Computed values

## CuS₂C₂O₆F₆ [P-1, #2], [010] axis strained uniaxially by -1.5%
LDA+U results
maximum site-projected spin moment: 0.713 μ_B

## Zr₄Si₂CN [P-3m1, #164]
MACE-MPA-0 (machine-learned potential) results
modulus of rigidity (Hill average): 87.21 GPa
Young's modulus (Voigt–Reuss–Hill average): 218.8 GPa
elastic stiffness coefficient c11: 252.7 GPa
elastic stiffness coefficient c12: 100.0 GPa
elastic stiffness coefficient c13: 102.2 GPa
elastic stiffness coefficient c33: 224.9 GPa

## MoTaS₄ [Pmmn, #59]
DFT-LDA results
remark: doubtful: it includes the strain energy of another functional's geometry
formation energy: -1.14 eV atom⁻¹

## Ti2Co [I4/mmm]
r2SCAN-L results
average DOS within approximately ±0.2 eV of the Fermi level: 0.791 states/eV per atom
Fermi-surface average of vF: 3.296 10⁵ m/s
spin polarisation in the vicinity of the Fermi level: -2.83 %
maximum site-projected spin moment: 0.793 μ_B